[HSE] FeB4O7 (space group P21/m): calculated band gap = 4.02 eV